First-principles data

Task: estimate the HSE06 result for CoSiGe (F-43m).
Answer: N(E) within ~0.4 eV of E_F 0.260 states/eV per atom

Q: What does HSE12s give for Ir5Al (Cmmm)?
A: The N(E) within ~0.4 eV of E_F is 0.606 states/eV per atom.

Task: estimate the r2SCAN result for Pd3AuZn4 (P4/mmm).
Answer: N(E) within ~0.4 eV of E_F 0.278 states/eV per atom

Task: estimate the r2SCAN+D3(BJ) result for Cl incorporated on the O sublattice in Sc2AsO (R-3m) (with 25% chlorine).
Answer: N(E) within ~0.4 eV of E_F 0.373 states/eV per atom